Formula & Space group & Theory & Remark & Enthalpy of formation [eV per atom] & observed \\
\hline
magnesium niobium boride MgNb2B6 & P6/mmm, hexagonal & HSE & doubtful: it includes the strain energy of another functional's geometry & -0.66 & - \\
uranium silver antimonide UAgSb2 & P4/nmm, tetragonal & LDA & - & -0.13 & - \\
PtIn2GeO6 & R3, rhombohedral & r2SCAN+D3(BJ) & - & -1.29 & - \\
Sc2RhCu & Fm-3m & HSE & - & -0.75 & - \\
PbGe3C2 & P3m1, trigonal & HSE & doubtful: it includes the strain energy of another functional's geometry & 0.86 & - \\
FeNi2 & P-3m1 & BEEF-vdW & - & -0.02 & - \\
La5As4Sb & R-3m & r²SCAN & - & -1.78 & - \\
V2Fe3Ni3 & Pmmm & GGA-PBEsol & doubtful & -0.19 & - \\
C14H10N4 & P-1, triclinic & SevenNet-l3i5+D3(BJ) (machine-learned potential) & - & 0.03 & - \\
strontium mercury fluoride SrHgF4 & Cmcm, orthorhombic & PET-MAD-S 1.6 (machine-learned potential) & - & -2.80 & - \\
HfTa2CrC3 & R3m & RPA@r2SCAN & - & -0.51 & - \\
C8H10N2O6 & P1, triclinic & HSE06+D3(BJ) & doubtful: it includes the strain energy of another functional's geometry & -0.51 & - \\
Hf2Cu2GeSiSb2 & P-4m2, tetragonal & r²SCAN & - & -0.33 & - \\
Ca2Pb & Pnma & PET-OMat-S (machine-learned potential) & - & -0.56 & formation enthalpy -0.7227 eV/atom (orthorhombic, 298 K) \\
Pb7SnS8 & Fm-3m & AM05 & - & -0.47 & - \\
intermetallic CuSnBi & Fddd, orthorhombic & PET-OMat-S (machine-learned potential) & - & 0.13 & - \\
copper gallium manganese selenide CuGa4MnSe8 & R3m, rhombohedral & r²SCAN & - & -0.58 & - \\
intermetallic Ta6FeAl2 & P-62m, hexagonal & r²SCAN & - & -0.15 & - \\
HF3 & P21/m & rev-vdW-DF2 & - & -0.75 & - \\
La2YIn3S6 & C2/m & HSE & doubtful: it includes the strain energy of another functional's geometry & -1.55 & - \\
yttrium iron carbide Y2FeC2 & C2/m, monoclinic & PET-OMat-S (machine-learned potential) & - & -0.35 & - \\
rubidium copper fluoride RbCuF6 & R-3m, rhombohedral & rSCAN & doubtful: it includes the strain energy of another functional's geometry & -1.56 & - \\
ZrPt2In & Pm-3m & r²SCAN & - & -0.87 & - \\
Cd6S5Te & C2, monoclinic & r²SCAN & - & -0.77 & - \\